Calculated properties

When a neutral tin-site vacancy (3-fold site) in PbCdSn2S4 in Pm, No. 6 (32-atom host supercell, chemical potentials taken from the elemental phases) is calculated with rVV10, the formation energy E_f is 1.47 eV. When BaBF5 in Pmn21 is calculated with DFT (LDA), the theoretical largest Eg near the Fermi energy is 7.401 eV and the theoretical ε(lowest unoccupied) − ε(highest occupied) is 7.401 eV. When LaAuBi2 in P4/nmm, No. 129 is calculated with DFT-r2SCAN, the length of lattice vector a is 4.690 Å and the unit-cell parameter c is 10.25 Å. We ran r2SCAN+D4 on La2Cu2Ga in P4/mbm, No. 127 and found that its electronic density of states near the Fermi level (within about 0.2 eV) is 0.629 states/eV per atom. We ran rVV10 on rhenium replacing hafnium in 1T-HfS2 in P-3m1, No. 164 (1/9 substitution) and found that its substitution energy E_sub is 4.69 eV. We ran DFT-PBEsol on InAl4As3Sb2 in Imm2, No. 44 and found that its theoretical direct gap Eg,dir is 0.816 eV. We ran v2-sregTM on Si6C in R3m, No. 160 and found that its electronic density of states near the Fermi level (within about 0.4 eV) is 0.086 states/eV per atom. We ran DFT-PBEsol on the neutral cadmium self-interstitial in CdHgZn6Te8 in Cm, No. 8 (32-atom host supercell, chemical potentials taken from the elemental phases) and found that its formation energy E_f is 0.81 eV. When aluminum replacing germanium (site 4 of 5) in Ge5Si2C in Pm, No. 6 (doped with 2.5% aluminum) is calculated with DFT-PBEsol, the electronic density of states near the Fermi level (within about 0.4 eV) is 0.150 states/eV per atom. When the (110) face of ThSi2-type YSi2 in I4_1/amd, No. 141 (t_film = 11.1 Å) is calculated with rev-vdW-DF2, the electronic density of states near the Fermi level (within about 0.2 eV) is 0.480 states/eV per atom. When the (100) surface of BaNbRhAs2 in I-4m2 (10.2 Å film) is calculated with DFT-r2SCAN, the mean NN distance is 2.676 Å, the height difference between the highest and lowest nuclei in the film is 8.358 Å and the shortest nearest-neighbor distance is 2.419 Å. When Mn substituting for Fe (site 1 of 2) in Sr2LaFe3O9 in P-3m1 (1 in 9) is calculated with r2SCAN+rVV10, the electronic density of states near the Fermi level (within about 0.4 eV) is 0.194 states/eV per atom, the spin polarization ratio near the Fermi energy is -9.75 %, the total spin magnetic moment of the cell is 35.62 μ_B and the largest single-site spin moment (m_max) is 3.429 μ_B. When Fe6Ga in R-3m, No. 166 is calculated with DFT-PBEsol (remark: without LO-TO splitting), the top zone-centre optical mode is 294 1/cm. When a (001) film of MnO2 (about 10 Å thick, with S for the outermost O) is calculated with DFT-r2SCAN, the CBM depth below vacuum is 5.89 eV. When a neutral Ca vacancy in CaNiSb2 in P4/nmm (32-atom cell, from the pure elements) is calculated with MACE-MPA-0 (machine-learned potential), the formation energy E_f is 3.00 eV. When a neutral C interstitial in ZrNb2N3 in R32 (48-atom cell, from the pure elements) is calculated with DFT-r2SCAN, the formation energy E_f is 4.59 eV.